Simulation summary

crystal	symmetry	system	functional	remark	γ_surf [J/m^2]
ZrMo2B4	Immm	(100) surface, 7.8 Å film	r²SCAN	-	3.12
orthorhombic LuFeO3 (100)	Pnma, No. 62	8.3 Å film	HSE12s	doubtful: it includes the strain energy of another functional's geometry	1.41
Na2CrF4 (010)	P21/c, No. 14	9.4 Å film	HSE06	-	0.37
RuPS (001)	P21/c, No. 14	5.4 Å film	BLYP	doubtful: it includes the strain energy of another functional's geometry	0.55
YSc2Pd3	P4/mmm	(101) surface, 9.4 Å film	vdW-DF3-opt2	doubtful: it includes the strain energy of another functional's geometry	1.65
scheelite HfGeO4 (101)	-	13.2 Å film	vdW-DF3-opt1	doubtful: it includes the strain energy of another functional's geometry	1.91
La2InGe (010)	Amm2, No. 38	6.9 Å film	HSEsol	doubtful: it includes the strain energy of another functional's geometry	1.22
YHfNi (100)	P4/nmm, No. 129	13.3 Å film	MACE-MPA-0 (machine-learned potential)	-	1.31
MgZrZn2 (110)	P4/mmm, No. 123	4.4 Å film	LDA	doubtful: it includes the strain energy of another functional's geometry	1.54
Sc2Ni2Si (100)	Immm, No. 71	7.8 Å film	HSE06	doubtful: it includes the strain energy of another functional's geometry	1.85
HfNb2IrO8 (010)	Cmmm, No. 65	10.2 Å film	HSEsol	doubtful: it includes the strain energy of another functional's geometry	0.83
Y2Ge3	Immm	(001) surface, 4.2 Å film	BEEF-vdW	doubtful: it includes the strain energy of another functional's geometry	1.67
CaSc2Pd2 (100)	P4/mbm, No. 127	3.9 Å film	PBEsol	-	1.29
orthorhombic perovskite SrNbO3 (100)	-	5.7 Å film	r²SCAN	-	1.31
RhPtNi2 (110)	P4mm, No. 99	3.8 Å film	vdW-DF2	doubtful: it includes the strain energy of another functional's geometry	1.66
KO (110)	Cmce, No. 64	9.6 Å film	MACE-MPA-0+D3(BJ) (machine-learned potential)	-	0.50
PtPd6Au2 (100)	C2/m, No. 12	16.7 Å film	EAM (force field)	-	1.64
TaNbNi (100)	Fddd, No. 70	5.0 Å film	HSE06	doubtful: it includes the strain energy of another functional's geometry	2.58
Cs2RbGaF6 (110)	Fm-3m, No. 225	9.7 Å film	PBEsol	-	0.33
Sr2Pd2Ga	Fdd2	(100) surface, 7.6 Å film	r²SCAN	doubtful: it includes the strain energy of another functional's geometry	0.90
SrPt2GaAl (100)	I-4m2, No. 119	6.3 Å film	r²SCAN	-	1.10
Cd2SnGeAs4 (100)	I-42m, No. 121	8.8 Å film	r²SCAN	-	0.68
Sc4Ni2ZnGa (10-10)	R-3m, No. 166	6.6 Å film	r²SCAN	-	1.54
RuPtAl4 (11-20)	R-3m, No. 166	4.1 Å film	AM05	doubtful: it includes the strain energy of another functional's geometry	1.62